Computed values

one N2 molecule on free-standing monolayer h-BN with a divacancy
functional: RPBE-D3(0) on r2SCAN+rVV10 geometries
remark: r2SCAN+rVV10 missed its lab check on the few such cases measured; the molecule can also react with the sheet
physisorption binding energy Eb (negative for a bound state): -0.102 eV

one neon atom on suspended monolayer 1H-MoSe2 with a single top-side selenium vacancy
functional: HSE06-D3(BJ) on r2SCAN+rVV10 geometries
remark: r2SCAN+rVV10 missed its lab check on the few such cases measured
upper-side physisorption binding energy, negative if binding is favourable: -0.065 eV

one He atom on free-standing monolayer 1H-MoSe2 with one Se vacancy in the upper face
functional: rev-vdW-DF2 on r2SCAN+rVV10 geometries
remark: r2SCAN+rVV10 missed its lab check on the few such cases measured
upper-side physisorption binding energy, negative if binding is favourable: -0.025 eV

adatom of carbon on the ZrSi2(021) surface terminated by silicon atoms, axes c < a < b, 1.6×10¹⁴ C atoms/cm², most stable site
functional: r2SCAN+rVV10 on rescaled rev-vdW-DF2 geometries
remark: the same calculation in rev-vdW-DF2 missed its lab check on pure metals
chemisorption energy of C for μ_C = E(CH4) − 2 E(H2) (gas-phase references, negative if exothermic): 1.59 eV

bare InAs(111)B-(2×2), reaction InCl(g) → InCl* (adsorption of a growth species), 1.92 nm² surface cell
functional: r2SCAN+rVV10
remark: not checked against measurements
adsorption energy E(surface + adsorbate) − E(surface) − E(free adsorbate): -0.84 eV

one He atom on free-standing graphene with a four-atom hole (one C and its three neighbours)
functional: RPBE-D3(0) on r2SCAN+rVV10 geometries
remark: r2SCAN+rVV10 missed its lab check on the few such cases measured
physisorption binding energy Eb (negative for a bound state): -0.024 eV

atomic H on the Rh(211) stepped surface, 1.4 H/nm², most stable site
functional: rev-vdW-DF2
remark: this method missed its lab check on pure metals
E_ads(H) vs. ½ H2(g) (exothermic if < 0): -0.59 eV

clean AlAs(001)-c(4×4)β, reaction InCH3(g) → InCH3* (adsorption of a growth species), 1.28 nm² supercell
functional: HSE06-D3(BJ)//r2SCAN+rVV10
remark: not checked against measurements; a bond of the slab itself opens
adsorption energy (negative = exothermic): -2.16 eV

atomic Cl on the N-terminated ε-TaN(10-11) surface, 1.2 Cl/nm², most stable site
functional: r2SCAN+rVV10 on rescaled rev-vdW-DF2 geometries
remark: the same calculation in rev-vdW-DF2 missed its lab check on pure metals
E_ads(Cl) with μ_Cl = E(HCl, g) − ½ E(H2, g), negative if exothermic: -2.63 eV

atomic H on the Al-terminated θ-CuAl2(001) surface, 1.4 H atoms/nm², most stable site
functional: RPBE on rescaled rev-vdW-DF2 geometries
remark: the same calculation in rev-vdW-DF2 missed its lab check on pure metals
E_ads(H) vs. ½ H2(g) (exothermic if < 0): 0.03 eV

atomic S on the stepped Ir(211) surface, 1.4 S atoms/nm², most stable site
functional: RPBE on rescaled rev-vdW-DF2 geometries
remark: the same calculation in rev-vdW-DF2 missed its lab check on pure metals
E_ads(S) vs. H2S(g) − H2(g) (exothermic if < 0): -2.04 eV

one Xe atom on free-standing graphene with a 16-atom hole (four rings, fused as in pyrene) whose 10 rim atoms are replaced by O
functional: rev-vdW-DF2 on r2SCAN+rVV10 geometries
remark: r2SCAN+rVV10 missed its lab check on the few such cases measured
physisorption binding energy Eb (negative for a bound state): -0.141 eV